1. Os₂Si₃ (osmium sesquisilicide) (#60): PBEsol directional harmonic mean hole mass ⟨1/mh*⟩⁻¹ 0.257 m_0
2. Ga₂Al₃BP₆ (#156): PBE directional harmonic mean hole mass ⟨1/mh*⟩⁻¹ 0.326 m_0
3. MgSn₂O₃, free-standing 2D crystal, ε = +4% along the shortest lattice translation, zero transverse strain: PBE (remark: doubtful) directional harmonic mean hole mass ⟨1/mh*⟩⁻¹ 6.186 m_0
4. ScGaO₃ (#194): PBEsol directional harmonic mean hole mass ⟨1/mh*⟩⁻¹ 1.080 m_0
5. anhydrite (CaSO4) (Cmcm), +0.8% uniaxial strain along [100]: mBJ (remark: doubtful) directional harmonic mean hole mass ⟨1/mh*⟩⁻¹ 5.385 m_0
6. InGa4AlN6 (P3m1), -3% uniaxial strain along [0001], other dimensions held: MS2 directional harmonic mean hole mass ⟨1/mh*⟩⁻¹ 0.658 m_0
7. KCu₂NbSe₄ (#40), external pressure of 4 GPa: PW91 (remark: doubtful) directional harmonic mean hole mass ⟨1/mh*⟩⁻¹ 0.907 m_0
8. MgCdZnO₃ (#156), -0.75% strain applied along the [1-100] axis: PBE+D3(BJ) directional harmonic mean hole mass ⟨1/mh*⟩⁻¹ 1.162 m_0, strain energy per atom 0.350 meV per atom, uniaxial tensile stress (negative in compression) -1.386 GPa